Computed values

crystal & method & remark & result \\
\hline
Th (111) grown on monoclinic MoO2 (010) & r2SCAN+rVV10 & - & interface separation energy 3.11 J m⁻²; shortest film–substrate distance 2.18 Å; work function of the film minus that of the substrate -2.50 eV \\
Fm-3m PbSe(100) on P42/mnm GeO2(100) & r2SCAN+rVV10 & - & interface separation energy 0.444 J m⁻²; shortest film–substrate distance 2.74 Å; interface dipole -0.930 eV \\
AgScSe2 (0001) grown on GaAs (111)A, fit 2 & r2SCAN+rVV10 & - & interface separation energy 1.05 J m⁻²; shortest film–substrate distance 2.43 Å; interface dipole -0.491 eV \\
KAs (001) grown on TlCl (110) & r2SCAN+rVV10 & - & interface separation energy 0.504 J m⁻²; shortest film–substrate distance 2.95 Å; interface dipole -1.91 eV \\
ZrTe (10-10) grown on δ-NbN (100) & r2SCAN+rVV10 & - & interface separation energy 0.876 J m⁻²; shortest film–substrate distance 3.00 Å; work function of the film minus that of the substrate 1.40 eV \\
Ir (100) grown on SrRuO3 (010) & r2SCAN+rVV10 & - & interface separation energy 3.37 J m⁻²; shortest film–substrate distance 1.97 Å; work function of the film minus that of the substrate 0.942 eV \\
Nb3Te4 (11-20) grown on TiSi (001) & r2SCAN+rVV10 & - & interface separation energy 1.68 J m⁻²; shortest film–substrate distance 2.45 Å; work function of the film minus that of the substrate 0.540 eV \\
Na(110) on Nb-ended Nb2AlC(0001) (211 MAX structure) & r2SCAN+rVV10 & - & work of interfacial separation per unit area 1.47 J m⁻²; min(W_sep, 2γ_metal) 0.526 J m⁻²; contact angle θ 0 °; interlayer distance at the interface 2.88 Å \\
F-43m GaN(100) on Fm-3m NaF(100) & r2SCAN+rVV10 & - & interface separation energy 0.926 J m⁻²; shortest film–substrate distance 2.27 Å; interface dipole 2.56 eV \\
TaSi2 (10-11) grown on TaRu (101) & r2SCAN+rVV10 & - & interface separation energy 4.19 J m⁻²; shortest film–substrate distance 2.37 Å; work function of the film minus that of the substrate -0.127 eV \\
Ta (110) grown on Li3N (10-10) & r2SCAN+rVV10 & this method failed a lab check: work of separation & interface separation energy 1.74 J m⁻² \\
CoPt (101) grown on SrCaSn (100) & r2SCAN+rVV10 & this method failed a lab check: work of separation & interface separation energy 1.55 J m⁻² \\